First-principles data

diamond cubic Si in Fd-3m, Al on Si's site next to As on Si's site, charge 0; r²SCAN (remark: such values missed their lab check; one k-point can split like atoms by about 0.3 eV; the frozen core may make Si's shifts 10 to 20% too large); initial-state Si 2p binding-energy shift from the perfect crystal (mean over 3 atoms 3.0 Å from the defect's centre, the lower in value of 2 sorts there): -0.54 eV; initial-state Si 2p binding-energy shift from the perfect crystal (mean over 3 atoms 3.0 Å from the defect's centre, the higher in value of 2 sorts there): 0.50 eV; initial-state Si 2p binding-energy shift from the perfect crystal (mean over 2 atoms 4.0 Å from the defect's centre): 0.08 eV; initial-state Si 2p binding-energy shift from the perfect crystal (mean over 3 atoms 4.9 Å from the defect's centre, the lower in value of 2 sorts there): -0.09 eV; initial-state Si 2p binding-energy shift from the perfect crystal (mean over 3 atoms 4.9 Å from the defect's centre, the higher in value of 2 sorts there): 0.08 eV
β-Si3N4, Si on the N site, charge state +1, at the N site with 3 Si neighbors at 1.73 Å; r²SCAN (remark: such values missed their lab check; the frozen core may make Si's shifts 10 to 20% too large); initial-state Si 2p binding-energy shift from the perfect crystal (one atom 0.0 Å from the defect's centre): -1.91 eV; initial-state Si 2p binding-energy shift from the perfect crystal (mean over 3 atoms 2.2 Å from the defect's centre): -0.15 eV; initial-state Si 2p binding-energy shift from the perfect crystal (mean over 3 atoms 2.9 Å from the defect's centre): 1.00 eV
Si2N2O in Cmc21, N on O's site next to O on N's site, charge 0; r²SCAN (remark: such values missed their lab check; the frozen core may make Si's shifts 10 to 20% too large); initial-state Si 2p binding-energy shift from the perfect crystal (one atom 1.1 Å from the defect's centre): -0.40 eV; initial-state Si 2p binding-energy shift from the perfect crystal (one atom 2.2 Å from the defect's centre): 0.80 eV; initial-state Si 2p binding-energy shift from the perfect crystal (one atom 2.7 Å from the defect's centre): -1.07 eV; initial-state Si 2p binding-energy shift from the perfect crystal (one atom 3.0 Å from the defect's centre): 0.82 eV
4H-SiC in P6_3mc, hexagonal, complex of substitutional F on the C site and substitutional N on the C site, polytype 4H, defect charge 0, on two C sites with C–Si distances of 1.89 Å (×4) and 1.88–1.90 Å (×4), respectively; r²SCAN (remark: such values missed their lab check; the frozen core may make Si's shifts 10 to 20% too large); initial-state Si 2p binding-energy shift from the perfect crystal (one atom 1.7 Å from the defect's centre): 0.36 eV; initial-state Si 2p binding-energy shift from the perfect crystal (one atom 2.1 Å from the defect's centre): 0.36 eV; initial-state Si 2p binding-energy shift from the perfect crystal (one atom 2.3 Å from the defect's centre): 0.54 eV; initial-state Si 2p binding-energy shift from the perfect crystal (one atom 2.6 Å from the defect's centre): -0.10 eV; initial-state Si 2p binding-energy shift from the perfect crystal (one atom 2.9 Å from the defect's centre): 0.23 eV; initial-state Si 2p binding-energy shift from the perfect crystal (mean over 2 atoms 3.1 Å from the defect's centre): 0.11 eV
α-quartz SiO2 in P3221, B on Si's site next to a vacancy of O, charge +1; r²SCAN (remark: such values missed their lab check; an unsure alignment); initial-state Si 2p binding-energy shift from the perfect crystal (one atom 5.0 Å from the defect's centre): 0.51 eV; initial-state O 1s binding-energy shift from the perfect crystal (one atom 5.2 Å from the defect's centre): 0.41 eV; initial-state Si 2p binding-energy shift from the perfect crystal (mean over 2 atoms 5.2 Å from the defect's centre): 1.68 eV; initial-state O 1s binding-energy shift from the perfect crystal (one atom 6.6 Å from the defect's centre): 1.21 eV
zinc blende SiGe, Zn interstitial defect, atomically ordered alloy, defect with charge q = 0; r²SCAN (remark: such values missed their lab check; one k-point can split like atoms by about 0.3 eV; the frozen core may make Si's shifts 10 to 20% too large); initial-state Si 2p binding-energy shift from the perfect crystal (mean over 4 atoms 2.5 Å from the defect's centre): 0.17 eV; initial-state Si 2p binding-energy shift from the perfect crystal (mean over 5 atoms 4.6 Å from the defect's centre): 0.03 eV